* amorphous Ga-Zn mixed oxide with a molar Ga-to-Zn ratio of 1:5, O atom (neighbours Ga at 1.85 Å (which has 4 O), Zn at 1.97 Å (4 O), Zn at 2.01 Å (4 O), Zn at 2.03 Å (3 O); 3.35 Å from the defect) at an O vacancy (charge 0; the missing O was bonded to 4 Zn; nearest metals Zn at 1.5 Å, Zn at 1.7 Å, Zn at 2.4 Å, Zn at 2.9 Å and Zn at 3.0 Å), broadening width 1 eV, energies corrected to reproduce the experimental peak in ZnO: r2SCAN with a full core hole (remark: such values missed their lab check; a learned potential made the glass; includes a lasting rearrangement of the glass) O K-edge absorption onset at a cross section of 0.25 Mb 532.68 eV, absorption-weighted mean photon energy ⟨E⟩ at the O K edge from 528 to 548 eV 538.63 eV, E_peak (O K-edge XAS, peak 1 of 2) 536.3 eV, O K-edge photoabsorption peak location (no. 2 of 2) 538.2 eV
* amorphous Ga-Zn mixed oxide with a molar Ga-to-Zn ratio of 5:1, O atom (neighbours Ga at 1.85 Å (which has 4 O), Ga at 1.87 Å (5 O), Zn at 2.08 Å (4 O)), pristine, quenched model 2, 1 eV broadening, energies calibrated against the measured ZnO peak: r2SCAN with a full core hole (remark: such values missed their lab check; a learned potential made the glass) O K-edge absorption onset at a cross section of 0.25 Mb 532.72 eV, absorption-weighted mean photon energy ⟨E⟩ at the O K edge from 528 to 548 eV 538.41 eV, E_peak (O K-edge XAS, peak 1 of 2) 534.3 eV, O K-edge photoabsorption peak location (no. 2 of 2) 537.6 eV
* amorphous mixed oxide of indium, gallium and zinc in the atomic proportions 1:2:1, O atom (neighbours Ga at 1.83 Å (which has 4 O), Ga at 1.90 Å (5 O), Zn at 1.92 Å (4 O)), pristine, quenched model 5, 1 eV broadening, energies calibrated against the measured ZnO peak: r2SCAN with a full core hole (remark: such values missed their lab check; a learned potential made the glass) O K-edge absorption onset at a cross section of 0.25 Mb 532.44 eV, absorption-weighted mean photon energy ⟨E⟩ at the O K edge from 528 to 548 eV 538.97 eV, E_peak (O K-edge XAS, peak 1 of 3) 534.4 eV, O K-edge photoabsorption peak location (no. 2 of 3) 538.3 eV, O K-edge XANES peak position (peak 3 of 3) 545.8 eV
* amorphous In-Ga mixed oxide with a molar In-to-Ga ratio of 1:2, O atom (of a hydroxyl; neighbours Ga at 1.85 Å (which has 4 O), In at 2.35 Å (6 O), In at 2.49 Å (6 O); H at 1.013 Å; 1.01 Å from the defect) at interstitial H (charge +1; as a hydroxyl; nearest metals Ga at 2.4 Å, In at 2.8 Å, Ga at 2.8 Å, In at 3.0 Å and Ga at 3.1 Å), broadening width 1 eV, energies corrected to reproduce the experimental peak in ZnO: r2SCAN with half a core hole (remark: such values missed their lab check; a learned potential made the glass) O K-edge absorption onset at a cross section of 0.25 Mb 533.38 eV, absorption-weighted mean photon energy ⟨E⟩ at the O K edge from 528 to 548 eV 540.17 eV, E_peak (O K-edge XAS, peak 1 of 3) 535.6 eV, O K-edge photoabsorption peak location (no. 2 of 3) 537.9 eV, O K-edge XANES peak position (peak 3 of 3) 540.9 eV